First-principles data

When a freestanding (011)-oriented HfO$_{2}$ thin film 16 cation layers thick, cut from the ferroelectric orthorhombic Pca2_1 phase (polar axis c, bare, faces named by its polarization as cut) is calculated with r2SCAN+rVV10 (remark: this method missed its lab check; the film left that phase as it relaxed, and what it became depends on the search; the phase may yet survive in DFT; a lower form may have been missed), the Δd_13,14/d$_{bulk}$ (cation layers counted from the positive-polarization face) is -27.9 %, the Δd_14,15/d$_{bulk}$ (cation layers counted from the positive-polarization face) is 40.2 % and the Δd_15,16/d$_{bulk}$ (cation layers counted from the positive-polarization face) is -36.3 %.